Simulation summary

[DFT-PBEsol] Pt2LaMg2 (I4/mmm, no. 139): mean density of states in a window of roughly ±0.4 eV centred on EF = 0.468 states/eV per atom
[DFT-PBEsol] Zr2Hf2N3 (C2/m, no. 12): formation energy per atom = -1.69 eV per atom